Compound & Space group & Case & Functional & Remark & Result \\
\hline
Ge$_3$Hf$_3$N$_8$ & P-6 & -3% biaxial strain parallel to (0001) & PET-OMat-S+D3(BJ) (machine-learned potential) & - & energy relative to the unstrained structure 18.63 meV atom⁻¹; mean in-plane stress σ$_∥$ (positive = tensile) -6.437 GPa \\
cubic perovskite strontium titanate & - & +0.75% biaxial strain parallel to (001) & GGA-PBEsol & - & energy relative to the unstrained structure 1.429 meV atom⁻¹; mean in-plane stress σ$_∥$ (positive = tensile) 2.813 GPa \\
tantalum pentoxide & Pmmn & uniaxially strained by -1.5% along [001], zero transverse strain & SevenNet-0 (machine-learned potential) & - & energy relative to the unstrained structure 5.790 meV atom⁻¹; stress along the uniaxial loading direction (positive for tension) -9.730 GPa \\
ZnO & F-43m & -1.5% biaxial strain in the (110) plane & GGA-PBEsol & - & energy relative to the unstrained structure 3.690 meV atom⁻¹; mean in-plane stress σ$_∥$ (positive = tensile) -3.139 GPa \\
Ruddlesden–Popper Li$_2$SrNb$_2$O$_7$ & I4/mmm & -1.5% biaxial strain parallel to (001) & MACE-MPA-0 (machine-learned potential) & - & energy relative to the unstrained structure 5.162 meV atom⁻¹; mean in-plane stress σ$_∥$ (positive = tensile) -4.521 GPa \\
Sr$_2$ZrTiO$_6$ & I4/m & uniaxial strain ∥ [001]: -0.5% & GGA-PBEsol & - & energy relative to the unstrained structure 0.280 meV atom⁻¹; stress along the uniaxial loading direction (positive for tension) -1.484 GPa \\
Al$_2$SbAs & R3m & -0.8% biaxial strain parallel to (0001) & WC & doubtful: it includes the strain energy of another functional's geometry & energy relative to the unstrained structure -2.503 meV atom⁻¹ \\
HfSSe & P2$_1$/m & uniaxially strained by +1.6% along [001], zero transverse strain & SevenNet-l3i5+D3(BJ) (machine-learned potential) & - & energy relative to the unstrained structure 2.012 meV atom⁻¹; stress along the uniaxial loading direction (positive for tension) 1.739 GPa \\